Sc₆ZnTe₂ [P6̄2m], point defect Hf_{Sc} (12-fold site), 1 in 18 by r²SCAN => substitution energy E_sub 0.34 eV
ScCoC2 [P4/nmm] by MS-B86bl => DOS within ~0.2 eV of EF 0.147 states/eV per atom
Mn₃B₄ (100) [Immm], 7.3 Å film by GGA-PBEsol => mean nearest-neighbor separation 1.888 angstrom, separation of the film's two opposite outermost atomic planes 6.068 angstrom, closest atom–atom distance 1.684 angstrom
caesium bromide, (101̄0) slab, about 13 Å thick by GGA-PBEsol => VBM depth below vacuum 4.75 eV
MgZnRhO₄ [Imma] by PBEsol+DMFT => maximum long-time d-shell magnetic moment in the paramagnetic phase 0.746 μB, instantaneous d-shell moment (maximum over sites) 1.391 μB
Ti₆Al₂C [Fm3̄m] by SevenNet-0 (machine-learned potential) => softest optical mode frequency at q = 0 (negative if unstable) 82.22 1/cm
LaRu₂GeSi (100) [I4mm], 8.5 Å film by HSE12 => DOS within ~0.2 eV of EF 0.579 states/eV per atom
PdCu₂ (001) [I4/mmm], 13.4 Å film by HSE06 (remark: doubtful: it includes the strain energy of another functional's geometry) => surface energy γ 1.44 J/m^2
Ag₇Cu₃ (110) [P4mm], 4.0 Å film by HSE06 => DOS within ~0.2 eV of EF 0.265 states/eV per atom
Ba₂CaAu₃Sn₄ [P4̄m2], point defect Oᵢ⁰, 30-atom cell by r²SCAN => DOS within ~0.4 eV of EF 0.424 states/eV per atom
Pt3Cu4Al [R3m] by GGA-PBEsol => V/N 13.3 Å³/atom
Sr₃Ru₄Sn₄ [I4̄2m], point defect Srᵢ⁰, 33-atom cell, from the pure elements by r²SCAN => E_f 2.53 eV
Sr₂Ag₄BiSb₃ [C222], point defect Si_{Sb} (4-fold site), 1 in 9 by optB88-vdW => DOS within ~0.4 eV of EF 0.269 states/eV per atom
RhTeBr [C2/m] by rVV10 => computed minimum direct energy gap 0.443 eV
hP12-WB2 [P63/mmc], Ni substituting for W, 1 in 16 by HSE06 => DOS within ~0.4 eV of EF 0.208 states/eV per atom
ordered Ge₀.₄Si₀.₆C [P1] by r²SCAN => DOS within ~0.4 eV of EF 0.115 states/eV per atom